{"formula": "Ga₇Pt₃ (110) surface", "sg": "Im3̄m, #229", "xc": "r²SCAN", "E_surf [J/m²]": 1.1}
{"formula": "PdTl₂As₄Se₆S₂", "sg": "P1̄, #2", "xc": "HSE", "calculated smallest direct gap [eV]": 1.63, "calculated energy gap including spin-orbit interaction [eV]": 1.45}
{"formula": "Mg₃SrGeN₄", "sg": "P4₂/m, #84", "xc": "Meep, on r²SCAN with the gap of HSE06", "wire-grid PER at 193 nm [dB]": 32.2, "transmission of the wire grid at 193 nm [%]": 30}
{"formula": "VKCl₆", "sg": "R3̄, #148", "xc": "DD-RSH-CAM", "offset of the lowest direct gap above the band gap calculated with DD-RSH-CAM [eV]": 0.05}